Simulation summary

Q: What does DFT-PBEsol give for tetragonal BaSe3 (P-421m) (-1.5% [100] uniaxial strain)?
A: The c-axis lattice parameter is 4.146 Å, the theoretical density is 5.793 g/cm^3, the nearest-neighbor distance averaged over all atoms is 2.624 Å, the shortest bond length from Ba to its first coordination sphere is 3.298 Å, the longest Ba bond length in the first coordination shell is 4.146 Å and the average strain perpendicular to the loading direction is 0.527 %.
When unstrained BaSe3 (BaS3 type, P-421m) is measured, a = 7.28, c = 4.25 Å (X-ray powder diffraction) and the density is 5.52 g/cm³ (X-ray powder diffraction).

Q: What does DFT-PBEsol give for AuBiPI (R3m) (remark: doubtful)?
A: The c-axis lattice parameter is 21.78 Å.

Q: What does DFT-PBEsol give for tetragonal K2PtH4 (I4/mmm) (-1.6% [100] uniaxial strain)?
A: The c-axis lattice parameter is 7.715 Å, the theoretical density is 3.720 g/cm^3, the nearest-neighbor distance averaged over all atoms is 1.979 Å, the shortest bond length from K to its first coordination sphere is 2.796 Å, the longest K bond length in the first coordination shell is 2.810 Å and the average strain perpendicular to the loading direction is 0.444 %.

Q: What does DFT-PBE give for hexagonal SiSbAsO7 (P63) (under biaxial strain of +0.8% in the (11-20) plane)?
A: The c-axis lattice parameter is 13.27 Å, the theoretical density is 3.844 g/cm^3, the nearest-neighbor distance averaged over all atoms is 1.765 Å, the shortest bond length from Si to its first coordination sphere is 1.783 Å, the longest Si bond length in the first coordination shell is 1.830 Å and the lattice strain perpendicular to the (11-20) planes is -0.455 %.

Task: estimate the DFT-PBE result for orthorhombic ZrTiSe4 (Pmmn) (remark: doubtful).
Answer: c-axis lattice parameter 17.81 Å

Q: What does DFT-PBE give for MoP (P-6m2) (+1.6% uniaxial strain along [11-20])?
A: The c-axis lattice parameter is 3.183 Å, the theoretical density is 7.192 g/cm^3, the nearest-neighbor distance averaged over all atoms is 2.459 Å, the shortest bond length from P to its first coordination sphere is 2.459 Å, the longest P bond length in the first coordination shell is 2.468 Å and the average strain perpendicular to the loading direction is -0.390 %.
Experiment gives unstrained MoP (WC type, P-6m2) a = 3.23, c = 3.2 Å. Experiment gives unstrained MoP (hexagonal, P-6m2) a density of 7.34 g/cm³ (298 K).

Q: What does DFT-PBE give for hexagonal YCo5 (P6/mmm) (under biaxial strain of -0.5% in the (10-10) plane)?
A: The c-axis lattice parameter is 3.925 Å, the theoretical density is 7.760 g/cm^3, the nearest-neighbor distance averaged over all atoms is 2.489 Å, the shortest bond length from Y to its first coordination sphere is 2.834 Å, the longest Y bond length in the first coordination shell is 3.150 Å and the lattice strain perpendicular to the (10-10) planes is 0.572 %.
In the lab, unstrained YCo5 (hexagonal, P6/mmm) shows a density of 7.59 g/cm³. In the lab, unstrained YCo5 (CaCu5 type, P6/mmm) shows a = 4.947, c = 3.976 Å (powder, 293 K, graphical interpolation, not corrected for refraction, X-ray diffraction).

Task: estimate the DFT-PBEsol result for tetragonal Sr2ZrTiO6 (I4/m) (under biaxial strain of +1.5% in the (110) plane).
Answer: c-axis lattice parameter 8.206 Å, theoretical density 5.227 g/cm^3, nearest-neighbor distance averaged over all atoms 2.111 Å, shortest bond length from O to its first coordination sphere 1.941 Å, longest O bond length in the first coordination shell 2.105 Å and lattice strain perpendicular to the (110) planes -0.846 %

Task: estimate the PBE+D3(BJ) result for Bi3InS3Se3 (R3m) (+1% biaxial strain in the (001) plane).
Answer: c-axis lattice parameter 54.74 Å, theoretical density 6.803 g/cm^3, nearest-neighbor distance averaged over all atoms 2.796 Å, shortest bond length from Bi to its first coordination sphere 2.741 Å, longest Bi bond length in the first coordination shell 3.070 Å and lattice strain perpendicular to the (001) planes -1.094 %

Task: estimate the DFT-PBE result for kesterite-type Cu2ZnSnS4 (+3% [100] uniaxial strain).
Answer: c-axis lattice parameter 10.82 Å, theoretical density 4.427 g/cm^3, nearest-neighbor distance averaged over all atoms 2.351 Å, shortest bond length from Zn to its first coordination sphere 2.373 Å, longest Zn bond length in the first coordination shell 2.375 Å and average strain perpendicular to the loading direction -1.104 %
As measured, unstrained Cu2ZnSnS4 (kesterite, I-4) has a = 5.424, c = 10.861 Å and a density of 4.547 g/cm³ (powder, X-ray density, X-ray diffraction).

Q: What does DFT-r2SCAN give for defect chalcopyrite CdGa2Se4 (under biaxial strain of +1% in the (110) plane)?
A: The c-axis lattice parameter is 10.92 Å, the theoretical density is 5.092 g/cm^3, the nearest-neighbor distance averaged over all atoms is 2.460 Å, the shortest bond length from Cd to its first coordination sphere is 2.662 Å, the longest Cd bond length in the first coordination shell is 2.671 Å and the lattice strain perpendicular to the (110) planes is -0.691 %.
Experimentally, unstrained CdGa2Se4 (thiogallate type (defect chalcopyrite), I-4) has a density of 5.34 g/cm³. Experimentally, unstrained CdGa2Se4 (thiogallate type, I-4) has c = 10.74 Å.

Task: estimate the DFT-PBEsol result for rhombohedral CdZn4S5 (R3m) (under biaxial strain of +2.4% in the (10-10) plane).
Answer: c-axis lattice parameter 48.72 Å, theoretical density 4.263 g/cm^3, nearest-neighbor distance averaged over all atoms 2.360 Å, shortest bond length from Zn to its first coordination sphere 2.343 Å, longest Zn bond length in the first coordination shell 2.370 Å and lattice strain perpendicular to the (10-10) planes -2.089 %

Q: What does DFT-PBE give for Zr2GeSiO8 (I-4) (-0.8% uniaxial strain along [100])?
A: The c-axis lattice parameter is 10.69 Å, the theoretical density is 5.473 g/cm^3, the nearest-neighbor distance averaged over all atoms is 1.798 Å, the shortest bond length from Si to its first coordination sphere is 1.672 Å, the longest Si bond length in the first coordination shell is 1.674 Å and the average strain perpendicular to the loading direction is 0.270 %.

Q: What does DFT-PBEsol give for rhombohedral Cu2HfWO6 (R-3) (remark: doubtful)?
A: The c-axis lattice parameter is 14.23 Å and the ⟨d⟩ from the Hf site to its 6 NNs is 2.092 Å.

Q: What does DFT-PBE give for Sr2LaRuO6 (R-3) (-3% biaxial strain in the (11-20) plane)?
A: The c-axis lattice parameter is 13.78 Å, the theoretical density is 5.834 g/cm^3, the nearest-neighbor distance averaged over all atoms is 2.099 Å, the shortest bond length from O to its first coordination sphere is 1.950 Å, the longest O bond length in the first coordination shell is 1.981 Å and the lattice strain perpendicular to the (11-20) planes is 2.469 %.

Task: estimate the DFT-r2SCAN result for tetragonal PbTiN2 (P4/nmm) (under biaxial strain of -3.6% in the (100) plane).
Answer: c-axis lattice parameter 7.352 Å, theoretical density 8.469 g/cm^3, nearest-neighbor distance averaged over all atoms 2.009 Å, shortest bond length from Pb to its first coordination sphere 2.324 Å, longest Pb bond length in the first coordination shell 2.324 Å and lattice strain perpendicular to the (100) planes 3.560 %

Q: What does DFT-PBEsol give for tetragonal TaGe2 (I4/mmm) (+2% [100] uniaxial strain)?
A: The c-axis lattice parameter is 8.423 Å, the theoretical density is 11.26 g/cm^3, the nearest-neighbor distance averaged over all atoms is 2.759 Å, the shortest bond length from Ge to its first coordination sphere is 2.758 Å, the longest Ge bond length in the first coordination shell is 2.832 Å and the average strain perpendicular to the loading direction is -0.540 %.
Experimentally, unstrained TaGe2 (CrSi2 type, P6222) has a density of 11.28 g/cm³ (pycnometric).

Task: estimate the DFT-PBE result for PbHgS2 (R3m) (remark: doubtful).
Answer: c-axis lattice parameter 23.63 Å

Task: estimate the rev-vdW-DF2 result for hexagonal NbWTe4 (P-6m2) (remark: doubtful).
Answer: c-axis lattice parameter 14.00 Å

Q: What does DFT-PBE give for rhombohedral PrCuO2 (R-3m) (-2% [1-100] uniaxial strain)?
A: The c-axis lattice parameter is 17.20 Å, the theoretical density is 5.698 g/cm^3, the nearest-neighbor distance averaged over all atoms is 1.960 Å, the shortest bond length from O to its first coordination sphere is 1.823 Å, the longest O bond length in the first coordination shell is 1.823 Å and the average strain perpendicular to the loading direction is 0.652 %.
When unstrained PrCuO2 (delafossite, R-3m) is measured, a = 3.752, c = 17.086 Å.

Task: estimate the DFT-PBE result for tetragonal Rb2Sn2O5 (P4/mmm) (+1.2% [100] uniaxial strain).
Answer: c-axis lattice parameter 9.313 Å, theoretical density 5.344 g/cm^3, nearest-neighbor distance averaged over all atoms 2.239 Å, shortest bond length from Sn to its first coordination sphere 2.026 Å, longest Sn bond length in the first coordination shell 2.075 Å and average strain perpendicular to the loading direction -0.489 %

Q: What does DFT (LDA) give for hexagonal K2Zn3N2Te (P6/mmm) (pressure: 1 GPa) (remark: doubtful)?
A: The c-axis lattice parameter is 5.666 Å.

Q: What does DFT-PBEsol give for tetragonal Gd2AuSn4 (P-4m2) (-1.2% [100] uniaxial strain)?
A: The c-axis lattice parameter is 9.006 Å, the theoretical density is 9.205 g/cm^3, the nearest-neighbor distance averaged over all atoms is 2.943 Å, the shortest bond length from Gd to its first coordination sphere is 2.979 Å, the longest Gd bond length in the first coordination shell is 3.701 Å and the average strain perpendicular to the loading direction is 0.448 %.

Task: estimate the DFT-PBEsol result for Al3V3N8 (P-6) (+1.6% uniaxial strain along [1-100]).
Answer: c-axis lattice parameter 3.107 Å, theoretical density 3.295 g/cm^3, nearest-neighbor distance averaged over all atoms 1.778 Å, shortest bond length from N to its first coordination sphere 1.729 Å, longest N bond length in the first coordination shell 1.936 Å and average strain perpendicular to the loading direction -0.616 %

Task: estimate the DFT-PBEsol result for tetragonal SmLaSb2Te2 (P4mm) (under biaxial strain of +1.5% in the (100) plane).
Answer: c-axis lattice parameter 9.440 Å, theoretical density 7.336 g/cm^3, nearest-neighbor distance averaged over all atoms 3.149 Å, shortest bond length from La to its first coordination sphere 3.201 Å, longest La bond length in the first coordination shell 3.445 Å and lattice strain perpendicular to the (100) planes -1.196 %

Task: estimate the DFT-PBE result for tetragonal NaLiB2O4 (I-4) (-3.6% [110] uniaxial strain).
Answer: c-axis lattice parameter 19.76 Å, theoretical density 2.989 g/cm^3, nearest-neighbor distance averaged over all atoms 1.648 Å, shortest bond length from Li to its first coordination sphere 2.043 Å, longest Li bond length in the first coordination shell 2.133 Å and average strain perpendicular to the loading direction 1.237 %

Task: estimate the DFT-PBEsol result for rhombohedral NbSiC2 (R3m) (+1.5% [1-100] uniaxial strain).
Answer: c-axis lattice parameter 16.51 Å, theoretical density 4.925 g/cm^3, nearest-neighbor distance averaged over all atoms 1.958 Å, shortest bond length from Nb to its first coordination sphere 2.043 Å, longest Nb bond length in the first coordination shell 2.155 Å and average strain perpendicular to the loading direction -0.356 %

Task: estimate the DFT-PBEsol result for rhombohedral Sc2InGaO6 (R3) (under biaxial strain of +2% in the (11-20) plane).
Answer: c-axis lattice parameter 14.26 Å, theoretical density 5.325 g/cm^3, nearest-neighbor distance averaged over all atoms 2.020 Å, shortest bond length from O to its first coordination sphere 1.953 Å, longest O bond length in the first coordination shell 2.295 Å and lattice strain perpendicular to the (11-20) planes -1.788 %

Q: What does DFT-PBEsol give for D022 Mn3Ga (I4/mmm) (+1% uniaxial strain along [100])?
A: The c-axis lattice parameter is 6.940 Å, the theoretical density is 8.067 g/cm^3, the nearest-neighbor distance averaged over all atoms is 2.531 Å, the shortest bond length from Mn to its first coordination sphere is 2.528 Å, the longest Mn bond length in the first coordination shell is 2.638 Å and the average strain perpendicular to the loading direction is -0.456 %.
In experiments on unstrained Mn3Ga (D0_22, I4/mmm), a = 3.91, c = 7.113 Å (polycrystal, annealed at 400 C, XRD Rietveld refinement). In experiments on unstrained Mn3Ga (tetragonal, I4/mmm), the density is 7184 kg/m³ (300 K, from X-ray cell).

Task: estimate the DFT-PBE result for rhombohedral Al4HfZrC5 (R3m) (+0.75% [11-20] uniaxial strain).
Answer: c-axis lattice parameter 41.01 Å, theoretical density 5.471 g/cm^3, nearest-neighbor distance averaged over all atoms 2.091 Å, shortest bond length from C to its first coordination sphere 1.949 Å, longest C bond length in the first coordination shell 2.391 Å and average strain perpendicular to the loading direction -0.166 %

Q: What does rev-vdW-DF2 give for hexagonal BSb (P63/mmc) (remark: doubtful)?
A: The c-axis lattice parameter is 7.712 Å.

Task: estimate the DFT-PBE result for Mg2SnSiO6 (R3) (+1.5% biaxial strain in the (10-10) plane).
Answer: c-axis lattice parameter 13.99 Å, theoretical density 4.604 g/cm^3, nearest-neighbor distance averaged over all atoms 1.903 Å, shortest bond length from Mg to its first coordination sphere 2.024 Å, longest Mg bond length in the first coordination shell 2.323 Å and lattice strain perpendicular to the (10-10) planes -0.862 %